PBE+D3(BJ) run on InB3P2Sb2 (11-20) [R3m, no. 160], 5.6 Å slab (remark: doubtful: it includes the strain energy of another functional's geometry) finished: γ_surf = 1.01 J m⁻²
SevenNet-0+D3(BJ) (machine-learned potential) run on CSi2N4 (010) [P21/m, no. 11], 4.1 Å slab finished: γ_surf = 2.03 J m⁻²
DFT (PBE) run on w-boron nitride (11-20), 7.6 Å slab (remark: doubtful: it includes the strain energy of another functional's geometry) finished: γ_surf = 2.42 J m⁻²
PET-MAD-S 1.6 (machine-learned potential) run on 1T-platinum ditelluride (10-10), 7.0 Å slab finished: γ_surf = 0.46 J m⁻²